Computed values

fully oxygen-covered TiN(111), with the O adatoms extending the N sublattice and a third of them carrying H, Cl atom (bonded to Mo; one of 2 alike) of intact adsorbed MoOCl4, surface concentration Γ = 1.08 nm⁻² by r2SCAN on r2SCAN+rVV10 geometries (remark: an idealized termination; a bond of the surface opens; a charge-transfer final state, so the main line may lie higher) => Bader charge on Cl in the core-hole state, including the charge of the hole 0.03 e, Bader electrons gained by the adsorbate upon core-hole creation (overestimates the charge transfer) 0.79